Computed values

Formula; Space group; Functional; Voigt–Reuss–Hill shear modulus [GPa]; Aggregate Young's modulus Y (VRH) [GPa]; C11 [GPa]; C12 [GPa]; C13 [GPa]; C33 [GPa]
GdNi2Si3; P6/mmm; PET-OMat-S (machine-learned potential); 70.19; 178.9; 223.8; 108.0; 55.23; 307.7
HgZnSSe; R3m; Stillinger-Weber (force field); 25.95; 69.30; 107.8; 52.51; 49.70; 113.0